DFT results

RPBE on r2SCAN geometries run on Al substituting for Hf in amorphous Hf41Si11N48, mean over sites (remark: not checked against measurements; a learned potential made the glass; some hops differ from the host atom's; some hops end in hardly any well; sites were chosen for an easy hop of the host's atom) finished: activation energy of the vacancy hop relative to Hf's own (barrier difference less binding) = -0.93 eV